At the r²SCAN level, barium calcium tin oxide (BaCaSn₂O₆) [Fm3̄m] (remark: doubtful: the cell and its end members may not have kept one structure) shows a mixing enthalpy with respect to Pm3̄m BaSnO₃ and Pm3̄m CaSnO₃ of 10.79 meV/atom.